Simulation summary

At the r2SCAN meta-GGA level, orthorhombic Cu4GeHg2O8Sn (Amm2, orthorhombic) (remark: doubtful: it includes the strain energy of another functional's geometry) shows a ΔEf of -0.8 eV per atom.

According to vdW-DF3-opt2, monoclinic C2H6Mg (P21/c, monoclinic) has a ΔEf of -0.1 eV per atom.

According to PET-OMAD-S (machine-learned potential), monoclinic As4Bi4GaIn7 (Pm, monoclinic) has a ΔEf of 0.0 eV per atom.

At the vdW-DF3-opt1 level, tetragonal AgNb2 (I4/mmm, tetragonal) shows a ΔEf of 0.1 eV per atom.